Calculated properties

At the DFT-r2SCAN level, the (11-20) surface of NiAgCu2In2 (P3m1) (6.6 Å film) (remark: doubtful: the cell's symmetry or starting geometry may have kept it from a lower structure) shows a surface formation energy of 1.03 J/m².
At the r2SCAN+D3(BJ) level, Mg substituting for Cu (site 1 of 2) in Cu2ZnSnO4 (Pmm2) (1 in 8) (remark: doubtful: the cells may differ in a second way, such as a distortion that only some of them made, so their differences needn't come from the stated change) shows an a of 5.266 angstrom, a unit-cell parameter b of 10.86 angstrom, a unit-cell parameter c of 4.044 angstrom and a volumetric strain based on volume per atom of -4.154 %.
At the DFT-HSE06 level, orthorhombic Rb₂Pd₃S₄ (Fddd) (remark: doubtful: it includes the strain energy of another functional's geometry) shows a ΔEf of -0.91 eV per atom.
According to DFT-PBEsol, a Sb_Ge center in tetragonal CaMgGe (P4/nmm) (on 1 of 8 sublattice sites) (remark: doubtful: the moment doesn't fit the electron count, so bands are partly filled on this k-mesh) has a net spin magnetisation per cell of 0.671 μB and a max. atomic spin moment ms of 0.031 μB.
At the DFT-PBEsol level, a Si_W center in 2H-WS₂ (P6₃/mmc) (on 1 of 8 sublattice sites) shows a calculated largest energy gap near the Fermi level of 0.803 eV and a calculated energy gap between occupied and unoccupied states of 0.000 eV. Experiment gives undoped WS2 (P63/mmc) a band gap of 1.4 eV (indirect, bulk).
At the DFT-PBEsol level, an As_Te center (site 4 of 8) in monoclinic Hg₇ZnTe₈ (Pm) (on 1 of 16 sublattice sites) shows a calculated energy gap between occupied and unoccupied states of 0.000 eV.
At the DFT-HSE06 level, the (100) surface of monoclinic PdGeBi (C2/m) (8.8 Å thick) shows an electron work function of 4.32 eV.
According to DFT-HSE06, In substituting for Ge in La2Rh3Ge (R-3m) (1 in 4) has a density of states within about 0.4 eV of the Fermi energy of 0.390 states/eV per atom.